First-principles data

hydroxylated α-cristobalite SiO2(101) (single silanols, 4.9 OH/nm²), reaction O-P(NMe2)2* + H2O → O-P(NMe2)(OH)* + HNMe2 (co-reactant's ligand exchange; following O-H* + P(NMe2)3 → O-P(NMe2)2* + HNMe2; the grafted P is bonded to one O of the surface), 1.63 nm² cell | r2SCAN+rVV10 | newly formed P–O bond distance in the final state: 1.66 Å